Simulation summary

## monoclinic ZrO2, carbon–hafnium complex (CO–HfZr), defect charge +4, O site with CN = 3, C1 point symmetry
r2SCAN meta-GGA results
remark: the structure may be metastable in r2SCAN
interatomic distance d_C–O from the defect C, averaged over 2 adjacent O atoms: 1.312 Å
net μ_spin: 0 μB